Calculated properties

## ZnMgO2 [Cm], Cm atomic arrangement with 44% mixed pairs
DFT (PBEsol) results
ΔE relative to the Cm ordered structure (56% unlike pairs): 1.258 meV per atom

## GaInAs2 [Cm], Cm atomic arrangement with 39% mixed pairs
PET-OMat-S+D3(BJ) (machine-learned potential) results
ΔE relative to the Cm ordered structure (56% unlike pairs): 3.496 meV per atom